Computed values

F7 La1 Si1 [No. 14]; r2SCAN; nearest-neighbour bond length d(Si–F) 1.69 Å; nearest-neighbour bond length d(La–F) 2.34 Å